DFT results

intermetallic V2Mo3 in R-3m, No. 166 | r²SCAN | plasma energy ħω_p: 5.90 eV | rms electron group velocity at E_F: 5.78 ×10⁵ m/s | ρ·λ: 8.97 ×10⁻¹⁶ Ω m² | minimum unscreened plasma frequency: 5.12 eV | maximum plasma energy ħω_p: 6.25 eV | ρλ along the most favorable axis: 8.24 ×10⁻¹⁶ Ω m²
intermetallic Cu4AuZn5 in P4/mmm, No. 123 | r²SCAN | unscreened Drude ħω_p: 8.62 eV | minimum Drude plasma frequency over polarization directions: 7.99 eV | ħω of the lowest plasmon: 12.97 eV | plasmonic quality factor −ε_1/ε_2 at 633 nm: 5.9 | α_s (opaque sample): 18 % | luminous transmittance of a 10 nm thick film: 56 %
Cs2KYbBr6 in Fm-3m | r²SCAN+rVV10 | theoretical E_g^dir: 0.45 eV | theoretical band gap with SOC: 0.37 eV
Sc6As5Se in C2/m | r²SCAN | shear modulus: 63.6 GPa | modulus of elasticity in tension: 155 GPa | Poisson's ratio: 0.22 | mass density: 4.89 g/cm3 | hydrostatic bulk modulus: 91.8 GPa | A_U: 0.32